Simulation summary

amorphous InGaZnO4 (cooled at 3 K/ps), O atom (bonded to 3 In and 1 Zn; 3.26 Å from the defect) at interstitial H (charge +1; as a hydroxyl; nearest metals In at 2.3 Å, Zn at 2.4 Å, Zn at 2.4 Å, Ga at 2.7 Å and In at 2.8 Å); HSE06 on r2SCAN geometries (remark: such values missed their lab check; a learned potential made the glass; includes a lasting rearrangement of the glass; the sign means little, as η is near 1); ¹⁷O NMR quadrupolar coupling parameter C_Q: -1.59 MHz